Calculated properties

At the Boltzmann equation in PET-OMat, on a structure that the potential relaxed and DFT didn't level, SrCu3Sn4O12 [Im-3] (temperature: 300) (remark: without scattering by spins) shows a κph anisotropy ratio (max/min, 300 K, MLFF + BTE) of 1.00.